Pt$_2$AgGa in P4/mmm | r²SCAN+SOC | mean density of states in a window of roughly ±0.4 eV centred on E$_F$: 0.247 states/eV per atom
MgGa$_5$ in R32 | r2SCAN meta-GGA | mean density of states in a window of roughly ±0.4 eV centred on E$_F$: 0.357 states/eV per atom
Mg$_2$Co$_2$Ge in C2/m, arsenic dopant on a germanium site, 1 in 6 | AM05 | mean density of states in a window of roughly ±0.4 eV centred on E$_F$: 0.678 states/eV per atom | spin polarization around the Fermi energy: 0.03 %
La$_2$NiPtSn in Pm | r2SCAN meta-GGA | mean density of states in a window of roughly ±0.4 eV centred on E$_F$: 0.671 states/eV per atom | excess enthalpy over a mechanical mixture of Cmmm La$_2$Ni$_2$Sn and Cmmm La$_2$Pt$_2$Sn: -20.11 meV/atom
Au$_7$Sb$_3$ in C2/m, bismuth dopant on an antimony site (10-fold site), 16.7% Bi | HSE06 hybrid DFT | mean density of states in a window of roughly ±0.4 eV centred on E$_F$: 0.302 states/eV per atom
TiRh2Ni in P4/mmm, Al substituting for Ni, 1 in 8 | SOGGA11 | mean density of states in a window of roughly ±0.4 eV centred on E$_F$: 0.862 states/eV per atom
ordered Co$_6$Hf$_{0.5}$Ti$_{0.5}$Si$_4$ in P$\bar{6}$m2 | r2SCAN meta-GGA | mean density of states in a window of roughly ±0.4 eV centred on E$_F$: 0.632 states/eV per atom | excess enthalpy over a mechanical mixture of P$\bar{6}$m2 Co$_6$TiSi$_4$ and P$\bar{6}$m2 Co$_6$HfSi$_4$: 0.248 meV/atom
V$_4$CrFe$_3$ in P4/mmm, neutral vacancy on the chromium sublattice, 32-atom cell | vdW-DF2 | mean density of states in a window of roughly ±0.4 eV centred on E$_F$: 1.274 states/eV per atom | spin polarization around the Fermi energy: 32.18 % | maximum site-projected spin moment: 1.240 μB
palladium diselenide (PdSe$_2$) in Pa$\bar{3}$, calcium dopant on a palladium site, 1 in 16 | HSE06 hybrid DFT | mean density of states in a window of roughly ±0.4 eV centred on E$_F$: 0.422 states/eV per atom
NbMnRh6 intermetallic in P4/mmm | DFT (PBEsol) | mean density of states in a window of roughly ±0.4 eV centred on E$_F$: 0.933 states/eV per atom | spin polarization around the Fermi energy: 23.97 % | maximum site-projected spin moment: 3.173 μB
CaMg$_8$Cu$_4$ in C2/m, neutral vacancy on the magnesium sublattice (12-fold site), 26-atom cell | r2SCAN meta-GGA | mean density of states in a window of roughly ±0.4 eV centred on E$_F$: 0.402 states/eV per atom
Ti$_5$Ge$_2$Bi in Fmmm | DFT-LDA | mean density of states in a window of roughly ±0.4 eV centred on E$_F$: 1.077 states/eV per atom
Rh$_3$Pt in Pm$\bar{3}$m, neutral vacancy on the rhodium sublattice, 32-atom cell | DFT (PBEsol) | mean density of states in a window of roughly ±0.4 eV centred on E$_F$: 1.480 states/eV per atom
LaTi$_2$O$_6$ in I$\bar{4}$2m | DFT-LDA | mean density of states in a window of roughly ±0.4 eV centred on E$_F$: 0.489 states/eV per atom
TiMo3S2Te6 in P3m1, neutral S vacancy (site 1 of 2), 36-atom cell | DFT-LDA | mean density of states in a window of roughly ±0.4 eV centred on E$_F$: 0.453 states/eV per atom
L12 TaIr$_3$ in Pm$\bar{3}$m, indium dopant on an iridium site, 1 in 24 | r2SCAN meta-GGA | mean density of states in a window of roughly ±0.4 eV centred on E$_F$: 0.350 states/eV per atom
Ba$_5$V$_5$O$_{14}$ in P$\bar{3}$m1, yttrium dopant on a vanadium site (site 1 of 3), 1 in 5 | DFT-LDA | mean density of states in a window of roughly ±0.4 eV centred on E$_F$: 0.300 states/eV per atom | spin polarization around the Fermi energy: 64.33 % | total spin magnetic moment of the cell: 4.991 μB | maximum site-projected spin moment: 1.673 μB
Ta$_4$CrMo$_5$C$_4$N$_6$ in Cm, middle pair | r2SCAN meta-GGA | mean density of states in a window of roughly ±0.4 eV centred on E$_F$: 0.176 states/eV per atom | spin polarization around the Fermi energy: 17.31 % | total spin magnetic moment of the cell: 1.592 μB | maximum site-projected spin moment: 2.197 μB
Heusler MnCo$_2$Si in Fm$\bar{3}$m, lithium dopant on a cobalt site, 1 in 16 | r2SCAN meta-GGA | mean density of states in a window of roughly ±0.4 eV centred on E$_F$: 0.361 states/eV per atom | spin polarization around the Fermi energy: 59.20 % | total spin magnetic moment of the cell: 38 μB | maximum site-projected spin moment: 3.199 μB
RhCoP in P4/nmm | DFT-LDA | mean density of states in a window of roughly ±0.4 eV centred on E$_F$: 0.868 states/eV per atom
Hf$_4$N$_5$ in I4/m, phosphorus dopant on a nitrogen site (4-fold site), 1 in 20 | r2SCAN meta-GGA | mean density of states in a window of roughly ±0.4 eV centred on E$_F$: 0.186 states/eV per atom
Nb$_3$B$_2$ in P4/mbm, zinc dopant on a niobium site (12-fold site), 1 in 18 | BEEF-vdW | mean density of states in a window of roughly ±0.4 eV centred on E$_F$: 0.345 states/eV per atom
Co$_4$NiAg$_3$ in Pmm2, iron dopant on a nickel site, 1 in 4 | DFT (PBEsol) | mean density of states in a window of roughly ±0.4 eV centred on E$_F$: 1.077 states/eV per atom | spin polarization around the Fermi energy: -69.96 % | total spin magnetic moment of the cell: 31.72 μB | maximum site-projected spin moment: 2.712 μB
Sc$_4$HfN$_4$ in I4/m, zirconium dopant on a hafnium site, 1 in 4 | MS-PBEl | mean density of states in a window of roughly ±0.4 eV centred on E$_F$: 0.319 states/eV per atom